The (1 1 0) face of NaPoSe2 [I4_1/amd] (8.4 Å thick film) was studied in r²SCAN, where its surface energy equals 0.3 J/m2.

Within PBEsol, the (101) surface of Mn2FeB2 [P4/mbm] (5.1 Å film) is found to have a surface energy of 3.5 J/m2.

The (10-10) face of IrV3Zr2 [P6_3/mmc] (4.4 Å thick film) was studied in r²SCAN, where its surface energy equals 2.4 J/m2.

The (101) surface of IrIn2 [I4/mcm] (6.4 Å film) was studied in HSE06 (remark: doubtful: it includes the strain energy of another functional's geometry), where its surface energy equals 0.9 J/m2.

Within SevenNet-0 (machine-learned potential), the (1 1 0) face of Cl6Cs2Mn [Fm-3m] (10.7 Å thick film) is found to have a surface energy of 0.1 J/m2.

Within PET-OMat-S (machine-learned potential), the (10-10) surface of BaPt3 [R-3m] (3.9 Å film) is found to have a surface energy of 1.1 J/m2.

The (010) surface of V4Pd [Fmmm] (8.5 Å film) was studied in r²SCAN, where its surface energy equals 2.4 J/m2.

The (0 1 0) face of Ge6Mo2W [Immm] (4.1 Å thick film) was studied in HSEsol (remark: doubtful: it includes the strain energy of another functional's geometry), where its surface energy equals 2.0 J/m2.

The (101) surface of La3Ta2N6 [I4/mmm] (7.9 Å film) was studied in PET-MAD-S 1.6 (machine-learned potential), where its surface energy equals 1.3 J/m2.

The (10-10) face of Al3CuHf3Ir2 [P-62m] (18.6 Å thick film) was studied in HSE06 (remark: doubtful: it includes the strain energy of another functional's geometry), where its surface energy equals 2.4 J/m2.

The (1 0 0) face of As2CoLa [P4/nmm] (11.7 Å thick film) was studied in PBEsol, where its surface energy equals 1.1 J/m2.

Within HSE06, the (0 1 0) face of Ga2PSb [C2/m] (5.5 Å thick film) (remark: doubtful: it includes the strain energy of another functional's geometry) is found to have a surface energy of 0.6 J/m2.